Calculated properties

Formula; Symmetry; Case; observed; Method; Result
Ac₂HfN₂S₂; #139; -1.5% uniaxial strain along [001]; -; DFT (PBEsol); calculated minimum vertical band gap 0.977 eV
HgTe; #154; -3.6% uniaxial strain along [0001]; unstrained HgTe (zincblende, F-43m): band gap 0.0 eV (298 K, zero-gap, direct); hybrid DFT (HSE06); "calculated minimum vertical band gap 1.300 eV; median photon energy hν for optical transitions 3.645 eV; strain-induced change in total energy 3.737 meV per atom; uniaxial stress (+ tensile, − compressive) -0.975 GPa"